Calculated properties

orthorhombic lanthanum molybdenum oxide LaMoO<sub>3</sub> (#62), temperature: 300; Boltzmann equation in r2SCAN+U (remark: without scattering by spins); mean lattice thermal conductivity in r2SCAN+U at 300 K: 5.20 W/(m K); lattice thermal conductivity in its worst direction at 300 K by the Boltzmann equation in r2SCAN+U: 5.01 W/(m K); ratio of the best direction's lattice thermal conductivity to the worst's at 300 K by the Boltzmann equation in r2SCAN+U: 1.07
tetragonal beryllium indium telluride BeIn<sub>2</sub>Te<sub>4</sub> (#82); r2SCAN+rVV10; density: 5.62 g/cm³; energy above competing phases: -4 meV/atom; cohesive energy: 3.18 eV/atom
monoclinic lithium vanadium oxide LiV<sub>3</sub>O<sub>8</sub>(10-1) surface (#11); DFT (r2SCAN); surface energy: 0.25 J/m2
orthorhombic Ag<sub>2</sub>SnTe<sub>2</sub>Se (#36); r2SCAN+rVV10; volume: 31.1 Å³/atom
La5ZnTe4 (I4/m); r2SCAN+rVV10; density: 6.36 g/cm³; energy above competing phases: 11 meV/atom; cohesive energy: 4.81 eV/atom; states at Fermi level: 0.49 per eV per atom
cubic scandium zirconium oxide ScZr<sub>3</sub>O (#221); DFT (r2SCAN); density: 5.90 g/cm³; energy above competing phases: 147 meV/atom; cohesive energy: 5.94 eV/atom; states at Fermi level: 1.02 per eV per atom
AlSbCl8 (Cmcm); r2SCAN+rVV10; volume: 27.4 Å³/atom
double perovskite Ca<sub>2</sub>ScNbO<sub>6</sub>; Boltzmann equation in r2SCAN; share of the lattice thermal conductivity that is tunnelling between modes in r2SCAN at 300 K: 14.44 %; ratio of the best direction's lattice thermal conductivity to the worst's at 300 K by the Boltzmann equation in r2SCAN: 1.11; lattice thermal conductivity in its worst direction at 300 K by the Boltzmann equation in r2SCAN: 4.73 W/(m K); mean width of the phonons, as a share of their frequency, in r2SCAN at 300 K: 2.4 %; mean lattice thermal conductivity at 300 K by the Boltzmann equation in r2SCAN: 4.99 W/(m K)
trigonal Mg<sub>3</sub>SeS<sub>2</sub> (#164), temperature: 300; DFT (r2SCAN); lattice thermal conductivity along c at 300 K by the Boltzmann equation in r2SCAN: 5.12 W/(m K)
monoclinic YSb<sub>3</sub>Se<sub>6</sub> (#11), temperature: 300; r2SCAN+rVV10; lattice thermal conductivity in its best direction at 300 K by the Boltzmann equation in r2SCAN: 2.34 W/(m K); mean lattice thermal conductivity with one isotope of each element at 300 K by the Boltzmann equation in r2SCAN: 1.25 W/(m K); share of the heat-carrying phonons' scattering that is by four-phonon collisions at 300 K by the Boltzmann equation in r2SCAN: 7.6 %; free path beyond which half of the heat is carried at 300 K by the Boltzmann equation in r2SCAN: 18.9 nm; lattice thermal conductivity along a at 300 K by the Boltzmann equation in r2SCAN: 0.76 W/(m K); lattice thermal conductivity along b at 300 K by the Boltzmann equation in r2SCAN: 2.34 W/(m K)
tolovkite (IrSbS), (211) surface; r2SCAN+rVV10 (remark: may be polar); surface energy: 1.83 J/m2
HfZr2N (C2221); DFT (r2SCAN); formation energy: -1.05 eV/atom
tetragonal intermetallic La<sub>4</sub>Cu(310) surface (#87); DFT-PBEsol; work function: 3.13 eV
Ba4CaCu2O6(CO3) (Amm2); r2SCAN+U+rVV10; volume: 15.8 Å³/atom
monoclinic Dy<sub>2</sub>(CN<sub>2</sub>)<sub>3</sub> (#12); r2SCAN+rVV10; largest acousto-optic figure of merit for longitudinal sound: 6.82 10⁻¹⁵ s³/kg; largest Brillouin figure n⁷p²/ρv: 463 10⁻⁹ m² s/kg; change of the mean refractive index with pressure: 5.32 10⁻³ per GPa; largest stress-optic coefficient: 13.9 per TPa
monoclinic Cu<sub>2</sub>(PO<sub>4</sub>)F (#15); r2SCAN+U+rVV10; magnetic moment: 0.00 μB/atom